transition-state theory on optB88-vdW//r²SCAN+rVV10 (no better than guessing on published processes) gives the initial uptake of (cyclopentadienyl)tris(dimethylamido)hafnium after the inhibitor pyrrole (100 Pa; a full layer wherever it stays) on bare Cu(111) versus amorphous HfO2 with 6.7 OH per nm² (precursor at 10 Pa) (remark: r2SCAN+rVV10 missed its lab check on sticking probabilities; first steps on ideal surfaces, not a film's selectivity; one patch of a glass that a learned potential made; this approach missed its lab check on selectivity; uptake on Cu(111) is rough; uptake on HfO2 is rough) a base-10 logarithm of the uptake rate on Cu(111) relative to HfO2 at 150 °C of -0.1.